DFT results

Ag (space group Fm-3m), La migration by the vacancy mechanism, on Ag's site, paired with a vacancy of Ag by r2SCAN (remark: this method missed its lab check on differences between solutes) => activation energy of diffusion with equilibrium vacancies 1.00 eV, activation energy of diffusion at a fixed vacancy concentration 0.16 eV
RuSi (ruthenium monosilicide) (space group Pm-3m, no. 221), vacancy-mediated migration of Au, on Si's site, paired with a vacancy of Si, rich limits set by the pure elements or spontaneous vacancies, ignoring other compounds by r2SCAN (remark: this method missed its lab check; may not be converged with the cell's size; diffusion in real samples may be far faster) => activation energy of diffusion with equilibrium vacancies (Ru-rich) 2.38 eV, activation energy of diffusion with equilibrium vacancies (Si-rich) 2.65 eV
TiSi2 (space group Fddd), K migration by the vacancy mechanism, on Si's site, paired with a vacancy of Si, axes a < b < c, rich limits set by the pure elements or spontaneous vacancies, ignoring other compounds by optB86b-vdW on r2SCAN geometries (remark: the same calculation in r2SCAN missed its lab check; diffusion in real samples may be far faster) => activation energy of diffusion with equilibrium vacancies (Ti-rich) 1.97 eV, activation energy of diffusion with equilibrium vacancies (Si-rich) 2.80 eV
Ru-Al compound Ru2Al3 (space group I4/mmm, no. 139), vacancy-mediated migration of In, on Al's site, paired with a vacancy of Al, rich limits set by the pure elements or spontaneous vacancies, ignoring other compounds by RPBE on r2SCAN geometries (remark: the same calculation in r2SCAN missed its lab check; an upper bound; diffusion in real samples may be far faster) => activation energy of diffusion with equilibrium vacancies (Ru-rich) 2.81 eV, activation energy of diffusion with equilibrium vacancies (Al-rich) 3.93 eV
RhSi (space group Pnma), In migration by the vacancy mechanism, on Si's site, paired with a vacancy of Si, axes b < a < c, rich limits set by the pure elements or spontaneous vacancies, ignoring other compounds by optB86b-vdW on r2SCAN geometries (remark: the same calculation in r2SCAN missed its lab check; diffusion in real samples may be far faster) => activation energy of diffusion with equilibrium vacancies (Rh-rich) 2.41 eV, activation energy of diffusion with equilibrium vacancies (Si-rich) 3.98 eV
W2C (space group P-31m), Li migration by the vacancy mechanism, on W's site, paired with a vacancy of W, rich limits set by the pure elements or spontaneous vacancies, ignoring other compounds by RPBE on r2SCAN geometries (remark: the same calculation in r2SCAN missed its lab check; diffusion in real samples may be far faster) => activation energy of diffusion with equilibrium vacancies (W-rich) 4.35 eV, activation energy of diffusion with equilibrium vacancies (C-rich) 4.30 eV
Os-Al compound OsAl (space group Pm-3m, no. 221), vacancy-mediated migration of Si, starting from Si on Os's site and a vacancy of Os, whose lowest pair has Si moved to Al's site, rich limits set by the pure elements or spontaneous vacancies, ignoring other compounds by optB86b-vdW on r2SCAN geometries (remark: the same calculation in r2SCAN missed its lab check; an upper bound; diffusion in real samples may be far faster) => activation energy of diffusion with equilibrium vacancies (Os-rich) 2.93 eV, activation energy of diffusion with equilibrium vacancies (Al-rich) 2.19 eV
RhAl (rhodium aluminide) (space group Pm-3m, no. 221), vacancy-mediated migration of Bi, on Rh's site, paired with a vacancy of Rh, rich limits set by the pure elements or spontaneous vacancies, ignoring other compounds by PBEsol on r2SCAN geometries (remark: the same calculation in r2SCAN missed its lab check; may not be converged with the cell's size; an upper bound; diffusion in real samples may be far faster) => activation energy of diffusion with equilibrium vacancies (Rh-rich) 4.91 eV, activation energy of diffusion with equilibrium vacancies (Al-rich) 2.98 eV